Simulation summary

When the gas-phase reaction of cobalt acetylacetonate, Co(acac)2, with OH to form Co(CH3C(O)CHC(CH2)O)(acac) and H2O (acac: acetylacetonate) is calculated with ωB97X-D3(BJ), the charge on Co in the first product from Hirshfeld population analysis is 0.42 e, the length of the new oxygen–hydrogen bond in the second reaction product is 0.96 angstrom, the Mayer bond order between the newly bonded O and H atoms in the second product is 1.00 and the Hirshfeld partial charge q(O) in the second product is -0.33 e.